## Mg$_{4}$ZnO$_{5}$ (space group Immm), at 2 GPa
HSE06 results
calculated smallest direct gap: 5.563 eV

## CdPb$_{3}$Se$_{3}$Te (space group R3m)
GFN1-xTB (tight binding) results
lowest optical phonon at the zone centre (negative if imaginary): 42.32 cm⁻¹

## MgSiO3 (space group R3c), at 1.5 GPa
PET-OMat-S (machine-learned potential) results
mean lattice thermal conductivity at 300 K: 16.21 W/(m K)
lattice thermal conductivity across the c axis at 300 K: 16.64 W/(m K)
lattice thermal conductivity along the c axis at 300 K: 15.35 W/(m K)
mean lattice thermal conductivity at 300 K with a single isotope of each element: 16.43 W/(m K)
measured: MgSiO3 (enstatite, Pbca) at ambient pressure: thermal conductivity 4.5 W/(m K) (298 K, average of literature measurements, mostly 20-35 C), thermal conductivity 4.34 W/(m K) (293 K)

## Nb3Co4Cu (space group I4/mmm)
MACE-MPA-0 (machine-learned potential) results
elastic constant C44: 97.83 GPa
Poisson's ratio (Hill average): 0.367
longitudinal speed of sound in a polycrystal: 5.531 km/s
transverse speed of sound in a polycrystal: 2.537 km/s
elastic Debye temperature: 357.5 K